formula & space group & case & functional & remark & result \\
\hline
W substituting for Ga, with H added, near the a-Al$_2$O$_3$/a-InGaZnO$_4$ interface & - & at a depth of 2.4 Å in amorphous InGaZnO$_4$ from interface 1 & r²SCAN & one site in one model; this method missed its lab check & O–H separation at charge state +4 0.991 Å; harmonic O–H stretching wavenumber in charge state +4 3231 1/cm; O-H stretching-mode wavenumber including anharmonicity, charge state +4 2897 1/cm; harmonic ω(O-D) at charge state +4 2352 1/cm; anharmonic O-D LVM wavenumber, q = +4 2179 1/cm \\
an extra Al atom in amorphous Y2O3 & - & Fermi level at mid-gap & r²SCAN & not checked against measurements; a learned potential made the glass & energetically favored charge state 3 e \\
free-standing (010) slab of monoclinic (P21/c) Hf$_{0.5}$Zr$_{0.5}$O$_2$ with 6 cation layers & - & alternating Hf and Zr planes, 1 O adsorbed as peroxide on each surface per 27 Å² cell & r2SCAN+rVV10 & not checked against measurements; the k-mesh can miss a band edge & electron affinity measured from the bulk E$_C$ to the mean of the two surface vacuum levels 3.85 eV \\
tetragonal germanium dioxide & - & (Vac$_{\mathrm{O}}$ + Vac$_{\mathrm{O}}$) complex, charge 0, atom: Ge with 4 O at 1.86 to 1.98 Å, 1.7 Å from the defect & HSE06 ΔSCF on r2SCAN geometries & such values missed their lab check & Ge 2p BE shift vs. pristine crystal -1.19 eV \\
α-cristobalite SiO2(101) with 4.9 single silanols per nm² & - & C atom (in C4H15HfN2O3Si; bonded to 3 H and N; C-N 1.45 Å) of the adsorbed product of the step Hf-O-H* + SiH(NMe2)3 → Hf-O-SiH(NMe2)2* + HNMe2 (earlier: HfCl4 binds at O-H and loses Cl as HCl, then H2O replaces the grafted group's Cl with OH, releasing HCl (three times)), coverage 0.61 per nm² & r2SCAN ΔSCF on r2SCAN+rVV10 geometries & not checked against measurements; the product may have lower forms & C 1s core-level shift (CLS) referenced to C with 3 H and one N as bonded neighbors in the free tris(dimethylamino)silane (3DMAS) molecule -0.10 eV; initial-state C 1s binding-energy shift vs. C bound to 3 H and N in gas-phase tris(dimethylamino)silane (TDMAS) 0.63 eV; final-state (screening) part of the C 1s shift (relative to C bonded to 3 H and N in gaseous SiH(NMe2)3) -0.73 eV \\
orthorhombic Hf0.5Zr0.5O2(100) on amorphous SiO2 & - & Zr atom (bonded to 7 O at 2.00 to 2.33 Å; 3.0 Å from the defect's centre; 1.1 Å into the orthorhombic Hf0.5Zr0.5O2 from the interface) at interstitial H (charge +1; 1.4 Å into the amorphous SiO2 from the interface) in a stack & r2SCAN ΔSCF on HSE06 geometries & atoms' shifts narrowly missed their lab check; one small model of the interface; the alloy is an ordered stand-in & core-level Zr 3d binding-energy shift (relative to the mean line inside the orthorhombic Hf0.5Zr0.5O2 without the defect) 0.59 eV \\
Re at the [001] Σ13 (510) symmetric tilt grain boundary in bcc Mo & - & one segregated atom for every 0.76 nm² of boundary & RPBE & the same calculation in r2SCAN missed its lab check & solute segregation energy to the lowest-energy site from a substitutional site in bulk Mo (negative if bound) -0.27 eV \\
solid ScF$_3$ & Pm-3m & etch reaction ScF3(s) + CH3OH(g) → ScF2(OCH3)(g) + HF(g) & r2SCAN+rVV10 & - & ΔE$_{overall}$ per atom removed 4.26 eV \\
β-Si$_3$N$_4$(0001) with a mixed termination of 6.0 OH nm⁻² and 6.0 NH nm⁻² & - & etch step (*N)2(*NH)SiF + HF(g) + HF(g) → (*N)2SiF2···*NH2 + HF(g) (HF adding across the Si-N back bond (to *NH), with a second HF as the proton's relay), 1.50 nm² supercell & transition-state theory on HSE06-D3(BJ)//r2SCAN+rVV10 with a ωB97M-V cluster correction & r2SCAN+rVV10 missed its lab check on barriers; a higher saddle may lie on the way; the products lie above the transition state; the surface is metastable, as it has a lower form & log10 of the elementary-step rate constant in s⁻¹ from the adsorbed state at T = 25 °C -2.6; log10 of the elementary-step rate constant in s⁻¹ from the adsorbed state at T = 250 °C 3.4; log10 of the elementary-step rate constant in s⁻¹ from the adsorbed state at T = 600 °C 6.5 \\
Si0.5Ge0.5(100)-(2×1), with one H on each dimer atom & - & etch step (*Ge)(*GeH)(*Si)Si(OH) + H2O(g) → (*GeH)(*Si)Si(OH)2 + *GeH (H2O breaking the Si-Ge back bond), at the Si that starts bonded to O at 1.66, Si at 2.36, Ge at 2.40 and Ge at 2.47 Å, whose 2.40 Å bond breaks, 1.22 nm² cell & transition-state theory on HSE06-D3(BJ)//r2SCAN+rVV10 with a ωB97M-V cluster correction & r2SCAN+rVV10 missed its lab check on barriers; one random arrangement of the alloy & log₁₀[r(1 Torr, 25 °C)/s⁻¹] for reaction from the gas phase (r per free site) -16.5; log₁₀[r(1 Torr, 250 °C)/s⁻¹] for reaction from the gas phase (r per free site) -8.8; log₁₀[r(1 Torr, 600 °C)/s⁻¹] for reaction from the gas phase (r per free site) -4.5; log10 of the elementary-step rate constant in s⁻¹ from the adsorbed state at T = 25 °C -13.9; log10 of the elementary-step rate constant in s⁻¹ from the adsorbed state at T = 250 °C -3.3; log10 of the elementary-step rate constant in s⁻¹ from the adsorbed state at T = 600 °C 2.4 \\
the product complex of the gas-phase ligand exchange MoO2Br2 + Al(CH3)3 → MoO2(CH3)Br + Al(CH3)2Br & - & singlet & PBE0-D3(BJ)//ωB97X-D3(BJ) & not checked against measurements & enthalpy at 298 K with respect to the infinitely separated reactants -140.2 kJ/mol \\
aqueous conversion of [MoO3(C2H3O2)(C2H4O2)]⁻ (distorted octahedral, singlet, ligand bound by 3 carboxyl O, protonated at carboxyl O) to [MoO2(C2H3O2)2(OH)(H2O)]⁻ (octahedral, singlet, ligand bound by 2 carboxyl O) & - & balanced by liquid water; ligand, in any protonation state: acetate & PBE0-D3(BJ)/SMD//B3LYP-D4 with no outer waters & not checked against measurements & standard Gibbs energy change at 25 °C 11.6 kJ/mol \\